DFT results

Formula	Symmetry	Functional	Result	experiment
KAuSi2	P4/mmm	r2SCAN	hole conductivity effective mass (directional harmonic mean) 0.500 m₀	-
ScMnNiRh	Pmmm	HSE12s	calculated VBM–CBM gap 0.00 eV	-
Cu₂ScO₄	I4₁/a, #88	MACE-MPA-0 (machine-learned potential)	c44 52.72 GPa; isotropic Poisson ratio (VRH) 0.336; polycrystalline P-wave velocity 6.758 km s⁻¹; transverse sound velocity vt of the polycrystalline aggregate 3.361 km s⁻¹; Debye temperature derived from elastic moduli 518.1 K	-
hcp Ir	-	r2SCAN	ρ_calc 22.23 g/cm3; average nearest-neighbor distance 2.721 Å; cell parameter a 2.736 Å; c lattice constant 4.430 Å; mean bond length between the Ir site and its 12 nearest neighbours 2.728 Å	Ir (phase not stated): density = 22560 kg/m³, or 22.56 g/cm³ (150 K)